Computed values

DD-RSH-CAM gives FrRb3Te2 in P-4m2 a calculated widest gap near the Fermi level of 3.445 eV and a calculated gap between filled and empty levels of 3.445 eV.

DFT-LDA predicts that intermetallic Ca3Zn2Ga in #123 has a density of states within about 0.2 eV of the Fermi level of 0.541 states/eV per atom.

vdW-DF3-opt1 gives the (10-11) surface of intermetallic CaZn2Bi2 in #164 (d_slab = 3.5 Å) an ionization energy of 4.2 eV.

r²SCAN+D3(BJ) predicts that a freestanding sheet of indium sulfide in #55 (layer count 1) has a cleavage energy of 0.3 J/m².

HSEsol gives the (100) surface of NiCu in Pnma (10.5 Å film) a density of states within about 0.2 eV of the Fermi level of 0.202 states/eV per atom and a largest spin moment on one atom of 0.994 μB.

r²SCAN-L predicts that intermetallic Ta2Ru3 in #139 has a density of states within about 0.4 eV of the Fermi level of 0.673 states/eV per atom.

r²SCAN+D3(BJ) gives H6CdI2C2N2O2 in #2 a lattice constant a of 4.182 Å, a lattice constant b of 7.483 Å and a lattice constant c of 8.226 Å.

r²SCAN+D3(BJ) predicts that a neutral In-on-Ba antisite (site 1 of 3) in Ba4In2O in P21/m (28-atom cell, from the pure elements) (remark: doubtful: it includes the strain energy of another functional's geometry) has a formation energy of 1.5 eV.

PET-OMat-S (machine-learned potential) gives erbium manganese silicide (ErMn2Si2) in #139 a formation energy of -0.7 eV per atom.

SOGGA predicts that the (1 0 0) surface of Cl1 Mo1 O5 P1 Rb1 in #129 (d_slab = 12.9 Å) has a largest spin moment on one atom of 0.829 μB.

GGA-PBEsol predicts that the (100) surface of HfPdGa2 in Pnma (9.8 Å film) has a work function of 4.4 eV.

MACE-MPA-0 (machine-learned potential) predicts that copper nickel zinc silicide (CuNiZn2Si) in #10 has a volume of 14 Å³ per atom.